* NiSnSb [Pmn2$_1$, orthorhombic], (100) facet, 10.3-Å-thick slab: hybrid DFT (HSE06) calculated band gap 0.00 eV
* MgHf$_2$C [R-3m, rhombohedral], Si dopant on a C site (Si$_\text{C}$), 1 out of 13: r2SCAN+SOC density of states within about 0.4 eV of the Fermi level 0.440 states/eV per atom
* L12 TaRh$_3$: DFT (r2SCAN) density of states within about 0.4 eV of the Fermi level 0.546 states/eV per atom
* Ge$_6$SnSe$_8$, atomically thin sheet: DFT (r2SCAN) ionization potential 5.59 eV
* Pd3Cu3In2 [Pmmm], Pb substituting for In, 1 in 8: BEEF-vdW substitution energy 1.02 eV
* NiCu [I4$_1$/amd, tetragonal]: DFT (r2SCAN) volume 10.9 Å³/atom
* Cu$_8$As [I4/mmm, tetragonal]: MACE-MPA-0 (machine-learned potential) formation energy 0.02 eV/atom
* Ta$_3$Mo$_3$Si$_8$ [Amm2, orthorhombic]: DFT (LDA) density of states within about 0.4 eV of the Fermi level 0.326 states/eV per atom